Calculated properties

Within PET-MAD corrected by r2SCAN, by classical dynamics, Cu2S (P6322) is found to have an activation energy for Cu diffusion in the perfect crystal from MD with a DFT-corrected potential of 0.20 eV and a log Dtr (or upper bound) for Cu in the ideal lattice at T = 600 K of -5.04 log₁₀ of cm²/s.
Within HSE06, Si9P4S12 (P-43m) (without spin polarization) is found to have a calculated smallest direct gap of 3.96 eV and a density of 1.09 g/cm³.
FeNi24Zn5O30 (C2/m) (element: Fe) was studied in PBEsol+U+V (U and V by linear response), where its highest PBEsol+U+V on-site magnetic moment equals 3.41 Bohr magnetons.
EuY2Sc2HfO12 (Cm) was studied in r²SCAN, where its density equals 6.11 g/cm³, its signed distance to the hull of all other phases (positive above) equals 138 meV atom⁻¹ and its E_coh per atom equals 6.37 eV/atom.
Within HSE06, Ca2MgTeO6 (P-1) is found to have a total magnetic moment per atom of 0.0 μB per atom.
HfMgRb2O2F4 (P4/mmm) was studied in G0W0 with the Bethe-Salpeter equation (from r2SCAN) (remark: estimated for the indirect exciton, with the direct one at 5.57 eV), where its calculated optical bandgap at the G0W0/BSE level equals 4.93 eV.
Within the study of a molecule's splitting in DFT (r2SCAN, on a path from the gas that only a learned potential relaxed), the (11-20) surface of Zn11VO12 (R3) (remark: on the Zn5VO6 side of (11−20)) is found to have a r2SCAN E_act for surface dissociation of NH3 (gas-phase initial state) of 0.00 eV.
Within HSE06, TlGaSe2-type InTlS2 (carriers: holes) is found to have a minimum effective mass of holes over all directions at the HSE06 level of 0.27 m_0, a mh* in the heaviest direction (HSE06) of 0.76 m_0, an assured valence-band density of states effective mass at the HSE06 level of 0.50 m_0, a valence band complexity factor Nv*K* from HSE06 of 1.1, an assured hole Fermi surface complexity factor (HSE06) of 1.1 and a minimum same-k energy spacing between the topmost valence band and the next near the valence band maximum in HSE06 of 0.36 eV.
The (101) surface plane of Mo2ZnLi2O8 (P1) (on: cation) was studied in r2SCAN+U, where its H2O adsorption energy (ΔE_ads) at a cationic metal or metalloid center equals -1.05 eV, its NH3 adsorption energy (ΔE_ads) at a cationic metal or metalloid center equals -1.47 eV and its adsorption energy difference (H2O minus NH3) at a metal or metalloid cation site equals 0.43 eV.
The (11-1) surface plane of GaCuSi2O6 (C2/c) was studied in r²SCAN, where its surface energy σ equals 0.7 J m⁻².
Nb8Ba8K8TeS31 (P1) was studied in HSEsol, where its E_form equals -1.6 eV/atom.
Within r2SCAN+rVV10, TiSi9C10 (P-4m2) is found to have an E_form of -0.3 eV/atom.
PdZn28O30 (P31m) was studied in r²SCAN, where its density equals 5.81 g/cm³, its signed distance to the hull of all other phases (positive above) equals 48 meV atom⁻¹ and its E_coh per atom equals 3.75 eV/atom.
Within r2SCAN+rVV10, CuBaP (P63/mmc) is found to have a total magnetic moment per atom of 0.0 μB per atom.
TiInSc7Mg2Te14Se2 (R3m) was studied in r²SCAN, where its E_form equals -1.3 eV/atom.
Within HSE06, AgGaSi3H2Br2Cl (P-1) (carriers: holes) is found to have a minimum effective mass of holes over all directions at the HSE06 level of 0.22 m_0, an assured valence-band density of states effective mass at the HSE06 level of 1.15 m_0, a valence band complexity factor Nv*K* from HSE06 of 3.9, an assured hole Fermi surface complexity factor (HSE06) of 3.9 and a minimum same-k energy spacing between the topmost valence band and the next near the valence band maximum in HSE06 of 0.04 eV.
TiZr2Si2 (P4/mbm) was studied in r²SCAN, where its compression modulus equals 140 GPa.
Within r2SCAN+rVV10, Cs2Bi6O3S6Cl2 (C2/m) is found to have a compression modulus of 45 GPa.
Within r²SCAN, La5N4H (C2/m) is found to have a compression modulus of 96 GPa.
Within r2SCAN+D4, GeF2 (P212121) is found to have a total magnetic moment per atom of 0.0 μB per atom.
Within r²SCAN, the (103) surface plane of WSi (P4/nmm) is found to have a surface energy σ of 2.8 J m⁻².
Within r²SCAN, LaHfF7 (P21/c) is found to have a volume of 17 Å^3/atom.
Within r2SCAN+rVV10, the (107) surface plane of ThTe (I41md) is found to have a surface energy σ of 1.1 J m⁻².
Within r2SCAN+U+rVV10, Al11Cu10SiO23F (Pm) is found to have a compression modulus of 132 GPa.